Computed values

We ran HSE06 on BSi2As [I-42d] ((001) plane strained biaxially by +1.5%, remaining dimensions unchanged) and found that its calculated smallest direct gap is 0.675 eV, its energy relative to the unstrained cell is 6.180 meV/atom and its mean in-plane stress, positive in tension is 4.011 GPa.

When KSr2InBr6 [R3] is calculated with HSE06, the calculated smallest direct gap is 4.473 eV and the hole mass (harmonic mean over directions) is 6.328 m_e.